Calculated properties

NbKSe2 [Cm, No. 8] / r2SCAN+rVV10 / bulk modulus 56 GPa